First-principles data

ΔSCF r²SCAN with Berry-phase dipoles gives the NV⁻ center in diamond with two Si atoms at cap sites a z component of the Stark dipole of 1.61 D. ΔSCF r²SCAN with Berry-phase dipoles predicts that OV (q = 0) in 3C-SiC with strain components (+1.5%, +1.5%, 0%) has a z component of the Stark dipole of -0.672 D. ΔSCF r²SCAN with Berry-phase dipoles gives charge-neutral OV in 3C-SiC with a pair of germanium atoms in cap positions at an applied strain of (−0.5, −0.5, −1.5)% a z component of the Stark dipole of -0.443 D.